crystal  space group  functional  result
orthorhombic Au2 Cu1 Zr1  No. 59  r²SCAN  ρλ along the worst axis 19.6 ×10⁻¹⁶ Ω m²
monoclinic Ba8 Ir1 O2  No. 12  r²SCAN+rVV10  ρλ along the worst axis 131 ×10⁻¹⁶ Ω m²; spin polarisation of the current -1 %